| Formula | Space group | Theory | Result |
|---|---|---|---|
| Ca-Rh-Sn compound CaRh2Sn2 | #129 | DFT-r2SCAN | states at the Fermi level per eV per atom of its element (Ca 3d) 0.35; states at the Fermi level per eV per atom of its element (Rh 4d) 0.45; states at the Fermi level per eV per atom of its element (Sn 5s) 0.046; states at the Fermi level per eV per atom of its element (Sn 5p) 0.44 |
| silver mercury indium sulfide AgHg2InS4 | #8 | r2SCAN+rVV10 | states at the Fermi level per eV per atom of its element (Ag 4d) 0.007; states at the Fermi level per eV per atom of its element (Hg 5d) 0.00; states at the Fermi level per eV per atom of its element (In 5s) 0.00; states at the Fermi level per eV per atom of its element (In 5p) 0.00; states at the Fermi level per eV per atom of its element (S 3p) 0.004 |